| Crystal | Space group | Theory | Remark | Result |
|---|---|---|---|---|
| K3Pb2NbS6 | C2/m | r2SCAN+rVV10 | - | E_above_hull 42 meV/atom; cohesion energy 4.00 eV/atom; crystallographic density Dx 4.43 g cm⁻³; E_form (SOC) -1.110 eV/atom |
| Pt2HfAl | P6_3/mmc, No. 194 | r²SCAN | - | N(EF) 0.42 per eV per atom |
| Tb2Ru2O7 pyrochlore | - | r²SCAN | 4f levels left out | E_above_hull 0.0 meV/atom; crystallographic density Dx 7.97 g cm⁻³; net magnetisation without the 4f contribution 0.00 μB per formula unit |
| AgC4N3 | Ima2 | r2SCAN+rVV10 shifted to the HSE06 gap | - | refractive index in the long-wavelength limit 1.88; high-frequency dielectric constant 3.54; refractive index at 589 nm 1.93; birefringence in the long-wavelength limit 0.358; optical birefringence at 589 nm 0.396; V-number 23 |
| ZrTaC2 | P4/mmm, No. 123 | r²SCAN | - | real part of the dielectric constant at a wavelength of 633 nm 1.8; imaginary permittivity ε″ at 633 nm 5.4 |
| K2Li2ThS4 | C2/m, No. 12 | r2SCAN shifted to the HSE06 gap | - | refractive index at 9° from [001] at a wavelength of 589 nm 2.10; refractive index (589 nm, nearly ⊥ bc plane) 2.18; nb(589 nm) 2.20 |
| Pd4Au4Bi | I4/mmm, No. 139 | r²SCAN | - | ΔEf -0.12 eV/atom |
| PbMnO3 | Pm-3m | r2SCAN+U | - | avg. Bader vol. (Pb) 17.4 Å^3; avg. Bader vol. (Mn) 6.7 Å^3; avg. Bader vol. (O) 11.0 Å^3 |
| LiCaMoO4Cl | P2_1/m, No. 11 | r2SCAN shifted to the HSE06 gap | - | nb(589 nm) 1.78; refractive index at 26° from [001] at a wavelength of 589 nm 1.79; real part of the refractive index at 589 nm with the electric field 28° off the a axis 1.80 |
| KBiMgS3 | P2_1/m, No. 11 | r2SCAN+rVV10 | - | volume 28.1 Å³ per atom |
| Sr2SmPaO6 | P2_1/c, No. 14 | r2SCAN shifted to the HSE06 gap | - | n(589 nm) nearly ⊥ ab 1.91; nb(589 nm) 1.93; real part of the refractive index at 589 nm with the electric field 7° off the a axis 1.93 |
| Y6MgSi2Se14 | P3, No. 143 | r²SCAN | - | m*_DOS (electrons) 1.3 m_0; effective DOS Nc (T = 300 K) 3.7e+19 cm^-3; energy of the next conduction band above the lowest one 0.28 eV; hole effective mass mp* 2.1 m_0; mdh* 3.1 m_0; valence-band effective DOS at room temperature 1.4e+20 cm^-3 |